Simulation summary

With r2SCAN+rVV10, we obtain for the La2SiO5 (010)/Ru (0001) interface (remark: an idealized interface; this method failed its lab check) a high-frequency (clamped-ion) inverse interface capacitance of 0.9 m²/F and an additional equivalent oxide thickness (EOT) with clamped ions of 0.3 Å.
Calculations on the monoclinic HfZrO4 (10-2)/WN (0001) interface with r2SCAN+rVV10 (remark: an idealized interface; this method failed its lab check) yield a high-frequency (clamped-ion) inverse interface capacitance of 0.4 m²/F and an additional equivalent oxide thickness (EOT) with clamped ions of 0.1 Å.
Calculations on the SiO2 (101) (P41212)/1L-MoSe2 interface with r2SCAN+rVV10 (remark: an idealized interface; this method failed its lab check) yield a high-frequency (clamped-ion) inverse interface capacitance of -1.6 m²/F and an additional equivalent oxide thickness (EOT) with clamped ions of -0.6 Å.
With r2SCAN+rVV10, we obtain for P41212 SiO2(101) on monolayer MoS2 (remark: an idealized interface; this method failed its lab check) a high-frequency (clamped-ion) inverse interface capacitance of 1.2 m²/F and an additional equivalent oxide thickness (EOT) with clamped ions of 0.4 Å.
With r2SCAN+rVV10, we obtain for the ferroelectric orthorhombic HfO2 (210)/WN (0001) interface (remark: an idealized interface; this method failed its lab check) a high-frequency (clamped-ion) inverse interface capacitance of 0.5 m²/F and an additional equivalent oxide thickness (EOT) with clamped ions of 0.2 Å.
Calculations on P3121 GeO2(10-10) on I41/amd Mo2N(101) with r2SCAN+rVV10 (remark: an idealized interface; this method failed its lab check) yield a high-frequency (clamped-ion) inverse interface capacitance of -4.7 m²/F and an additional equivalent oxide thickness (EOT) with clamped ions of -1.6 Å.
With r2SCAN+rVV10, we obtain for the MgF2 (101)/Ir (111) interface (remark: an idealized interface; this method failed its lab check) a high-frequency (clamped-ion) inverse interface capacitance of 0.1 m²/F and an additional equivalent oxide thickness (EOT) with clamped ions of 0.0 Å.
With r2SCAN+rVV10, we obtain for the LaOBr (001)/Rh (100) interface (remark: an idealized interface; this method failed its lab check) a high-frequency (clamped-ion) inverse interface capacitance of -2.3 m²/F and an additional equivalent oxide thickness (EOT) with clamped ions of -0.8 Å.
With r2SCAN+rVV10, we obtain for Fm-3m SrF2(111) on Im-3m Mo(110) (remark: an idealized interface; this method failed its lab check) a high-frequency (clamped-ion) inverse interface capacitance of -0.7 m²/F and an additional equivalent oxide thickness (EOT) with clamped ions of -0.2 Å.
With r2SCAN+rVV10, we obtain for the c-BN (110)/1L-HfS2 interface (remark: an idealized interface; this method failed its lab check) a high-frequency (clamped-ion) inverse interface capacitance of 12.1 m²/F and an additional equivalent oxide thickness (EOT) with clamped ions of 4.2 Å.
With r2SCAN+rVV10, we obtain for the LaOCl (001)/Ru (10-10) interface (remark: an idealized interface; this method failed its lab check) a high-frequency (clamped-ion) inverse interface capacitance of -1.3 m²/F and an additional equivalent oxide thickness (EOT) with clamped ions of -0.5 Å.
With r2SCAN+rVV10, we obtain for the BeO (10-10)/Ir (100) interface (remark: an idealized interface; this method failed its lab check) a high-frequency (clamped-ion) inverse interface capacitance of -0.8 m²/F and an additional equivalent oxide thickness (EOT) with clamped ions of -0.3 Å.
With r2SCAN+rVV10, we obtain for the cubic HfO2 (110) (distorted by relaxation)/Al (110) interface (remark: an idealized interface; this method failed its lab check) a high-frequency (clamped-ion) inverse interface capacitance of 0.3 m²/F and an additional equivalent oxide thickness (EOT) with clamped ions of 0.1 Å.
With r2SCAN+rVV10, we obtain for the hexagonal BN (0001)/Ag (111) interface (remark: an idealized interface; this method failed its lab check) a high-frequency (clamped-ion) inverse interface capacitance of 2.3 m²/F and an additional equivalent oxide thickness (EOT) with clamped ions of 0.8 Å.
With r2SCAN+rVV10, we obtain for the YF3 (010)/TiC (100) interface (remark: an idealized interface; this method failed its lab check) a high-frequency (clamped-ion) inverse interface capacitance of 4.3 m²/F and an additional equivalent oxide thickness (EOT) with clamped ions of 1.5 Å.
With r2SCAN+rVV10, we obtain for the SrF2 (110)/Nb (110) interface (remark: an idealized interface; this method failed its lab check) a high-frequency (clamped-ion) inverse interface capacitance of -1.5 m²/F and an additional equivalent oxide thickness (EOT) with clamped ions of -0.5 Å.
With r2SCAN+rVV10, we obtain for P-3m1 Mg(OH)2(0001) on Im-3m Mo(110) (remark: an idealized interface; this method failed its lab check) a high-frequency (clamped-ion) inverse interface capacitance of -0.5 m²/F and an additional equivalent oxide thickness (EOT) with clamped ions of -0.2 Å.
With r2SCAN+rVV10, we obtain for the BeO (11-20)/WN (10-10) interface (remark: an idealized interface; this method failed its lab check) a high-frequency (clamped-ion) inverse interface capacitance of 9.8 m²/F and an additional equivalent oxide thickness (EOT) with clamped ions of 3.4 Å.
With r2SCAN+rVV10, we obtain for the MgO (100)/RuAl (100) interface (remark: an idealized interface; this method failed its lab check) a high-frequency (clamped-ion) inverse interface capacitance of -0.6 m²/F and an additional equivalent oxide thickness (EOT) with clamped ions of -0.2 Å.
Calculations on the Mg(OH)2 (0001)/RuAl (110) interface with r2SCAN+rVV10 (remark: an idealized interface; this method failed its lab check) yield a high-frequency (clamped-ion) inverse interface capacitance of 0.6 m²/F and an additional equivalent oxide thickness (EOT) with clamped ions of 0.2 Å.
With r2SCAN+rVV10, we obtain for P4/nmm LaOF(001) on Fm-3m HfN(100) (remark: an idealized interface; this method failed its lab check) a high-frequency (clamped-ion) inverse interface capacitance of -2.4 m²/F and an additional equivalent oxide thickness (EOT) with clamped ions of -0.8 Å.
Calculations on the HfO2 (010) (Pbca)/bcc W (100) interface with r2SCAN+rVV10 (remark: an idealized interface; this method failed its lab check) yield a high-frequency (clamped-ion) inverse interface capacitance of -1.6 m²/F and an additional equivalent oxide thickness (EOT) with clamped ions of -0.5 Å.
With r2SCAN+rVV10, we obtain for the MgO (100)/RuO2 (100) interface (remark: an idealized interface; this method failed its lab check) a high-frequency (clamped-ion) inverse interface capacitance of 1.1 m²/F and an additional equivalent oxide thickness (EOT) with clamped ions of 0.4 Å.
Calculations on R-3c Ga2O3(01-12) on P63/mmc Ru(10-11) with r2SCAN+rVV10 (remark: an idealized interface; this method failed its lab check) yield a high-frequency (clamped-ion) inverse interface capacitance of -1.4 m²/F and an additional equivalent oxide thickness (EOT) with clamped ions of -0.5 Å.